Calculated properties

## bare InP(110), Cl atom (bonded to Hf; one of 2 alike) of intact adsorbed HfCl4, coverage 0.68 per nm²
r2SCAN ΔSCF on r2SCAN+rVV10 geometries results
remark: not checked against measurements
Cl 2p3/2 core-level shift with respect to Hf-bound Cl in gaseous HfCl4: -2.51 eV
initial-state component of the Cl 2p3/2 binding energy shift with respect to Cl bound to Hf in gaseous HfCl4: -0.86 eV
final-state relaxation contribution to the Cl 2p3/2 chemical shift from chlorine bonded to hafnium in the free HfCl4 molecule: -1.65 eV

## unmodified tungsten (110), ordered monolayer of the thiol C4H10S (R-SH → RS* + ½ H2, R = butyl), 4.04 molecules per nm², 2 per cell
rev-vdW-DF2 results
remark: this kind of calculation missed its lab check; such tilts were far too large
average inclination of the tails to the substrate normal: 50.5 degrees

## polar orthorhombic Hf0.5Zr0.5O2 (space group 29) with cation-site La at 6.25% and compensating O vacancies on 1.56% of the O sublattice, clamped to the polar phase's (001) plane at +1% biaxial strain, in its own lowest orientation, one quasi-random Hf15Zr15La2O63 cell
r2SCAN+rVV10 results
remark: not checked against measurements
shortest lattice parameter of the pseudocubic cell: 5.045 Å
intermediate edge length of the pseudocubic cell: 5.117 Å
pseudocubic long-axis length: 5.334 Å

## a free-standing (010) film of 6 cation layers cut from monoclinic (P21/c) ZrO2, with 1 × (O replaced by 2 F) on each face per 27 Å² cell
HSE06 on r2SCAN+rVV10 geometries results
remark: this method missed its lab check; the k-mesh can miss a band edge
bulk-referenced ionization potential (average of the two surfaces): 9.02 eV